formula; symmetry; theory; lowest optical phonon frequency at Γ (imaginary shown as negative) [cm⁻¹]
Ba2Sb2O7; Imma, orthorhombic; SevenNet-l3i5 (machine-learned potential); 37.13
Lu2TeS; R3m, rhombohedral; PBEsol; 104.8
WAg8; I4/mmm, tetragonal; SevenNet-l3i5 (machine-learned potential); -49.83
In2GaP3; Cmc2_1, orthorhombic; GFN1-xTB (tight binding); 43.90